Simulation summary

gaseous NbF5(NH3)⁻, doublet, anion of: amminepentafluoroniobium
functional: ωB97X-D3(BJ)
largest F–Nb–N bond angle: 178 °